{"formula": "Ba4MgSe5", "sg": "R-3m, rhombohedral", "xc": "SevenNet-l3i5 (machine-learned potential)", "elastic modulus C44 [GPa]": 21.26, "Poisson's ratio from the Hill-averaged bulk and shear moduli": 0.364, "longitudinal sound velocity v_l (polycrystalline) [km s⁻¹]": 3.289, "speed of sound (shear waves, polycrystal) [km s⁻¹]": 1.520, "Debye temperature (elastic) [K]": 158.2}
{"formula": "LuAu4Sn", "sg": "P6/mmm", "xc": "PET-OMat-S (machine-learned potential)", "elastic modulus C44 [GPa]": 8.24, "Poisson's ratio from the Hill-averaged bulk and shear moduli": 0.444, "longitudinal sound velocity v_l (polycrystalline) [km s⁻¹]": 2.655, "speed of sound (shear waves, polycrystal) [km s⁻¹]": 0.844, "Debye temperature (elastic) [K]": 104.2}